crystal & symmetry & functional & electrical resistivity at 300 K [μΩ·cm] \\
\hline
Ni3Al4 & P4/mmm & DFT (PBEsol) & 7.2 \\
Sc$_2$InTi$_2$N$_3$ (scandium indium titanium nitride) & P3m1, trigonal & DFT (PBEsol) & 61.6 \\
MgCu2-type CeOs$_2$ & - & DFT (PBEsol) & 95.5 \\
InNbS$_2$ (indium niobium sulfide) & P$\bar{6}$m2, hexagonal & DFT (r2SCAN) & 70.9 \\
Ru-V-Ga compound Ru$_2$VGa & Fm$\bar{3}$m, cubic & DFT (PBEsol) & 23.1 \\
Ac$_4$BrSb$_3$ & Pm$\bar{3}$m, cubic & DFT (r2SCAN) & 39.8 \\
Sc-Hf-Os-Ir compound ScHfOsIr & F$\bar{4}$3m, cubic & DFT (r2SCAN) & 11.0 \\
As$_2$Lu$_3$Te & P$\bar{3}$m1, trigonal & DFT (r2SCAN) & 18.5 \\
LaRhN & P4/mmm & DFT (PBEsol) & 10.3 \\
ScNbB$_4$ (scandium niobium boride) & P6/mmm, hexagonal & DFT (r2SCAN) & 8.3 \\
WRe$_4$N (tungsten rhenium nitride) & P3m1, trigonal & DFT (PBEsol) & 31.7 \\
Ti6Si2B & P-62m & DFT (PBEsol) & 29.6 \\